First-principles data

## MnTe₂ (Cmce, no. 64), -0.8% (001) biaxial strain
HSE06 results
computed band gap: 0.00 eV